A neutral Os vacancy in Rb2OsF6 (Fm-3m) (36-atom cell, from the pure elements) was studied in DFT-r2SCAN (remark: doubtful: the reference from which the result counts may be unsound), where its formation energy E_f equals 5.0 eV. Within MACE-MPA-0 (machine-learned potential), neutral antisite Hf on the Al sublattice (Hf_Al) in HfCoAl (P31m) (27-atom supercell, elemental reference states) is found to have a formation energy E_f of 1.1 eV.